## Ba3MnRu2O9 in P-3m1, at T = 600 K
r2SCAN+U results
frequency at 50% cumulative lattice thermal conductivity for 100 nm grains: 75 cm^-1
frequency at 90% cumulative lattice thermal conductivity for 100 nm grains: 212 cm^-1

## Rb4LaCe3S8 in R-3m, at T = 600 K
r2SCAN+rVV10 results
frequency at 50% cumulative lattice thermal conductivity for 100 nm grains: 54 cm^-1
frequency at 90% cumulative lattice thermal conductivity for 100 nm grains: 110 cm^-1

## Mn6OF11 in C2, at 300 K
r2SCAN+U results
frequency at 50% cumulative lattice thermal conductivity for 100 nm grains: 72 cm^-1
frequency at 90% cumulative lattice thermal conductivity for 100 nm grains: 180 cm^-1

## Cu2GaAlSe2S2 in C2, at 600 K
r²SCAN results
frequency at 50% cumulative lattice thermal conductivity for 100 nm grains: 43 cm^-1
frequency at 90% cumulative lattice thermal conductivity for 100 nm grains: 81 cm^-1

## MgZn2(AsO4)2 in P21/c, at 300 K
r²SCAN results
frequency at 50% cumulative lattice thermal conductivity for 100 nm grains: 58 cm^-1
frequency at 90% cumulative lattice thermal conductivity for 100 nm grains: 240 cm^-1

## GaAl2N3 in Cm, at T = 600 K
r²SCAN results
frequency at 50% cumulative lattice thermal conductivity for 100 nm grains: 170 cm^-1
frequency at 90% cumulative lattice thermal conductivity for 100 nm grains: 384 cm^-1

## MgMnV(PO4)2F2 in P-1, at 600 K
r2SCAN+U results
frequency at 50% cumulative lattice thermal conductivity for 100 nm grains: 102 cm^-1
frequency at 90% cumulative lattice thermal conductivity for 100 nm grains: 340 cm^-1

## La2OS2 in Cmc21, at 600 K
r²SCAN results
frequency at 50% cumulative lattice thermal conductivity for 100 nm grains: 52 cm^-1
frequency at 90% cumulative lattice thermal conductivity for 100 nm grains: 207 cm^-1